First-principles data

gaseous PtMe2(PMe3), name: dimethyl(trimethylphosphine)platinum by ωB97M-V//ωB97X-D3(BJ) -> Pt 5d component of the MO emptied upon vertical ionization 44 %, C 2p component of the MO emptied upon vertical ionization 32 %, Pt 6s component of the MO emptied upon vertical ionization 14 %, root-mean-square radius of the orbital emptied on vertical ionisation 1.6 Å